Calculated properties

Task: estimate the HSE06 result for Zn4CdSeTe4 (space group Imm2).
Answer: cell volume per atom 28.9 Å³/atom

Q: What does HSE12 give for the (110) face of NiIrY2 (space group Amm2) (8.4 Å film)?
A: The calculated E_gap is 0.00 eV.

Task: estimate the HISS result for the (10-11) face of ZnAu4 (space group R-3m) (7.5 Å film).
Answer: WF 4.78 eV

Task: estimate the HSE06 result for the Cu_{Pd} defect in Pd2LuSi2 (space group I4/mmm) (1 in 10).
Answer: average DOS within approximately ±0.4 eV of the Fermi level 0.351 states/eV per atom

Q: What does r2SCAN+rVV10 give for the (100) face of Ti2CoGe2 (space group P4/mbm) (6.1 Å film)?
A: The average DOS within approximately ±0.2 eV of the Fermi level is 1.008 states/eV per atom.

Task: estimate the PBEsol result for the v_{H}⁰ defect (next to 9 H and 3 Lu) in trigonal LuH3 (24-atom cell) (remark: doubtful).
Answer: net spin magnetisation per cell 0.969 μB

Q: What does HSE06 give for the S_{N} defect (site 2 of 2) in Ti4N3 (space group R-3m) (1 in 12) (remark: doubtful: the average over energy may be far from the value at the Fermi level itself, and can even change the other way)?
A: The average DOS within approximately ±0.4 eV of the Fermi level is 0.338 states/eV per atom.

Q: What does LDA give for the (101) face of GaMg4Ba5 (space group P4/mmm) (8.1 Å film) (remark: doubtful: it includes the strain energy of another functional's geometry)?
A: The surface energy σ is 0.54 J/m^2.

Task: estimate the HISS result for the (010) face of Zn4HgS3Te2 (space group Cm) (8.1 Å film) (remark: doubtful: it includes the strain energy of another functional's geometry).
Answer: surface energy σ 0.29 J/m^2

Task: estimate the HISS result for the (110) surface of ZrMoO4 (space group I41/amd) (8.8 Å film).
Answer: total magnetic moment per atom 0.33 Bohr magnetons per atom

Q: What does r2SCAN give for the Nb_{Hf} defect in Hf2Si (space group I4/mcm) (1 in 16)?
A: The average DOS within approximately ±0.4 eV of the Fermi level is 0.388 states/eV per atom.

Task: estimate the PBEsol result for the (101) surface of ZrGeO4 (space group I41/a) (4.4 Å film).
Answer: E_vac − E_CBM 3.77 eV

Q: What does PBEsol+U give for the (100) face of CoNd2BaO5 (space group Immm) (3.7 Å film)?
A: The E_vac − E_CBM is 2.53 eV.

Q: What does r2SCAN+rVV10 give for ordered PtSe0.5S1.5 (space group P-3m1) (remark: doubtful: it includes the strain energy of another functional's geometry)?
A: The formation enthalpy is -0.50 eV atom⁻¹.

Q: What does PBEsol give for the Ru_{Pt} defect in Cu3Au-type Pt3Mn (1 in 24) (remark: doubtful)?
A: The average DOS within approximately ±0.4 eV of the Fermi level is 0.835 states/eV per atom, the spin polarization around the Fermi energy is 38.05 %, the net spin magnetisation per cell is 31.58 μB and the maximum local spin moment is 3.756 μB.

Task: estimate the r2SCAN result for the Cd_{In} defect (site 4 of 5) in In5Ag9 (space group P3m1) (20% Cd).
Answer: cell length a 3.019 Å, c 35.44 Å, doped-site bond distance d_avg, averaged over the 6 nearest neighbours 3.019 Å and relative change in mean atomic volume -1.361 %

Q: What does HSE06 give for the (110) face of WTiN (space group I41md) (7.4 Å film)?
A: The WF is 3.47 eV.

Task: estimate the MACE-MPA-0 (machine-learned potential) result for the v_{Sr}⁰ defect in Ga6RhSr (space group P4/mmm) (32-atom cell, from the pure elements).
Answer: formation enthalpy 2.69 eV

Task: estimate the r2SCAN+D3(BJ) result for AlGaAu2Ca (space group P4/nmm).
Answer: average DOS within approximately ±0.4 eV of the Fermi level 0.386 states/eV per atom

Task: estimate the HSE06 result for the Si_{Zr}⁰ defect in Ru2ZrSi2 (space group I4/mmm) (25-atom cell).
Answer: average DOS within approximately ±0.4 eV of the Fermi level 0.317 states/eV per atom

Task: estimate the r2SCAN result for V substituting for Mo in Mo2Cr3Fe (space group R-3m) (1 in 8).
Answer: substitution energy -0.13 eV

Task: estimate the LDA result for the (100) face of AlAg7 (space group I4/mmm) (10.1 Å film) (remark: doubtful).
Answer: average DOS within approximately ±0.2 eV of the Fermi level 0.342 states/eV per atom

Q: What does PBEsol give for the Pt_{Pd} defect (6-fold site) in ZnPd7As2Te2 (space group C2/m) (1 in 28)?
A: The substitution energy is -0.03 eV.

Task: estimate the vdW-DF result for the (110) face of Cu2HfSc3 (space group P4/mmm) (6.8 Å film).
Answer: WF 2.87 eV